With LAK on r2SCAN geometries, we obtain for an O atom (bonded to 2 In and 2 Zn; 3.64 Å from the defect) at interstitial H (charge -1; as H on metal; nearest metals In at 1.9 Å, In at 2.0 Å, Ga at 2.7 Å, Ga at 2.8 Å and Zn at 3.0 Å) in a-InGaZnO₄ cooled at a rate of 3 × 10¹² K/s (remark: such values missed their lab check; a learned potential made the glass; usually not the lowest form at this charge) a C_Q(¹⁷O) of 3.60 MHz.